DFT results

Within DFT-PBE, NaCl-type zirconium monoarsenide is found to have a lattice constant a of 5.470 Å. When ZrAs (Fm-3m) is measured, a = 5.434 Å (B1).